r2SCAN+U run on CuNi9O10 (P-1), (10-3) surface plane, outermost layer CuNi9O10, subsurface CuNi9O10, from the bulk band edges finished: ionization energy = 4.25 eV